1. non-crystalline ZnSnO$_{3}$, one H2 molecule, at the bottleneck in one periodic cell, closest contact 1.85 Å between H of the gas and O of the glass, opening centred 1.52 Å from the nearest atom of the undisturbed structure: r2SCAN+rVV10 (remark: a learned potential made the glass; bonds of the glass change; for the intact gas, which may also react with the glass; one of the path's saddles is unconfirmed, so the barrier may be too low; a lower path may be missing) jump length across the barrier 1.1 Å, net displacement of the most displaced host atom in the barrier-crossing event 1.3 Å, energy barrier for that single jump from its higher-energy side at coarser settings 0.04 eV, single-jump E$_{a}$ from the more stable side (coarser settings) 0.28 eV
2. non-crystalline Ga$_{2}$O$_{3}$, one triplet O2 molecule, at the bottleneck in one periodic cell, closest contact 2.14 Å between O of the gas and Ga of the glass, opening centred 2 Å from the nearest atom of the undisturbed structure: r2SCAN+rVV10 (remark: a learned potential made the glass; bonds of the glass change; the search can miss sites where the gas takes an electron or reacts; the gas only turns or shifts at the saddle; a lower path may be missing) jump length across the barrier 0.3 Å, net displacement of the most displaced host atom in the barrier-crossing event 1.5 Å, energy barrier for that single jump from its higher-energy side at coarser settings 0.05 eV, single-jump E$_{a}$ from the more stable side (coarser settings) 1.71 eV
3. borosilicate glass with four B to 15 Si (modelled as Si30B8O72), one N2 molecule, at one cell's bottleneck, in a ring of 6 Si, 2 B and 8 O atoms, centred 2.04 Å from the nearest atom of the undisturbed glass, closest contact N to O 2.47 Å: r2SCAN+rVV10 (remark: the glass is a bond-switching model) jump length across the barrier 10.5 Å, net displacement of the most displaced host atom in the barrier-crossing event 0.0 Å, energy barrier for that single jump from its higher-energy side at coarser settings 1.32 eV, single-jump E$_{a}$ from the more stable side (coarser settings) 1.32 eV
4. non-crystalline CaMgSi$_{2}$O$_{6}$, one N2 molecule, at one cell's bottleneck, in a ring of 1 Ca, 1 Mg, 3 Si and 5 O atoms, centred 1.49 Å from the nearest atom of the undisturbed glass, closest contact N to O 2.34 Å: r2SCAN+rVV10 (remark: a learned potential made the glass; bonds of the glass change; a lower path may be missing) jump length across the barrier 4.1 Å, net displacement of the most displaced host atom in the barrier-crossing event 1.7 Å, energy barrier for that single jump from its higher-energy side at coarser settings 0.50 eV, single-jump E$_{a}$ from the more stable side (coarser settings) 1.92 eV
5. non-crystalline TiSi$_{2}$O$_{6}$, one HCl molecule, at one cell's bottleneck, in a ring of 1 Ti, 7 Si and 8 O atoms, centred 1.76 Å from the nearest atom of the undisturbed glass, closest contact H to O 1.69 Å: r2SCAN+rVV10 (remark: a learned potential made the glass; bonds of the glass change; for the intact gas, which may also react with the glass; counted from a lower form of the glass) jump length across the barrier 4.2 Å, net displacement of the most displaced host atom in the barrier-crossing event 0.8 Å, energy barrier for that single jump from its higher-energy side at coarser settings 1.28 eV, single-jump E$_{a}$ from the more stable side (coarser settings) 1.41 eV
6. amorphous Zr2Al2O7, one Ar atom, at one cell's bottleneck, in a ring of 2 Al, 3 Zr and 5 O atoms, centred 1.29 Å from the nearest atom of the undisturbed glass, closest contact Ar to O 2.43 Å: r2SCAN+rVV10 (remark: a learned potential made the glass; bonds of the glass change; a lower path may be missing) jump length across the barrier 5.2 Å, net displacement of the most displaced host atom in the barrier-crossing event 1.2 Å, energy barrier for that single jump from its higher-energy side at coarser settings 2.45 eV, single-jump E$_{a}$ from the more stable side (coarser settings) 2.78 eV
7. hydrogenated amorphous silicon carbonitride (a-SiCN:H, 21 at.% H, Si$_{46}$N$_{32}$C$_{26}$H$_{28}$ cell), one NH3 molecule, at one cell's bottleneck, in a ring of 10 Si, 6 C and 4 N atoms, centred 1.79 Å from the nearest atom of the undisturbed glass, closest contact H to N 1.85 Å: r2SCAN+rVV10 (remark: the glass is a bond-switching model; for the intact gas, which may also react with the glass) jump length across the barrier 6.0 Å, net displacement of the most displaced host atom in the barrier-crossing event 1.2 Å, energy barrier for that single jump from its higher-energy side at coarser settings 1.66 eV, single-jump E$_{a}$ from the more stable side (coarser settings) 2.04 eV
8. non-crystalline GeSe$_{2}$, one H2O molecule, at the bottleneck in one periodic cell, closest contact 2.26 Å between H of the gas and Se of the glass, opening centred 2.05 Å from the nearest atom of the undisturbed structure: r2SCAN+rVV10 (remark: a learned potential made the glass; a lower path may be missing) jump length across the barrier 4.4 Å, net displacement of the most displaced host atom in the barrier-crossing event 0.9 Å, energy barrier for that single jump from its higher-energy side at coarser settings 0.28 eV, single-jump E$_{a}$ from the more stable side (coarser settings) 0.75 eV
9. non-crystalline GeSe, one H2 molecule, at one cell's bottleneck, in a ring of 9 Ge and 4 Se atoms, centred 1.87 Å from the nearest atom of the undisturbed glass, closest contact H to Se 2.27 Å: r2SCAN+rVV10 (remark: a learned potential made the glass) jump length across the barrier 3.9 Å, net displacement of the most displaced host atom in the barrier-crossing event 0.6 Å, energy barrier for that single jump from its higher-energy side at coarser settings 0.16 eV, single-jump E$_{a}$ from the more stable side (coarser settings) 0.47 eV
10. non-crystalline SnO$_{2}$, one Kr atom, at one cell's bottleneck, in a ring of 5 Sn and 5 O atoms, centred 1.56 Å from the nearest atom of the undisturbed glass, closest contact Kr to O 2.45 Å: r2SCAN+rVV10 (remark: a learned potential made the glass; bonds of the glass change; a lower path may be missing) jump length across the barrier 3.0 Å, net displacement of the most displaced host atom in the barrier-crossing event 1.4 Å, energy barrier for that single jump from its higher-energy side at coarser settings 0.29 eV, single-jump E$_{a}$ from the more stable side (coarser settings) 1.49 eV
11. non-crystalline GeS$_{2}$, one NH3 molecule, at the bottleneck in one periodic cell, closest contact 2.60 Å between H of the gas and S of the glass, opening centred 2.67 Å from the nearest atom of the undisturbed structure: r2SCAN+rVV10 (remark: a learned potential made the glass; one of the path's saddles is unconfirmed, so the barrier may be too low; a lower path may be missing) jump length across the barrier 3.7 Å, net displacement of the most displaced host atom in the barrier-crossing event 0.5 Å, energy barrier for that single jump from its higher-energy side at coarser settings 0.35 eV, single-jump E$_{a}$ from the more stable side (coarser settings) 0.42 eV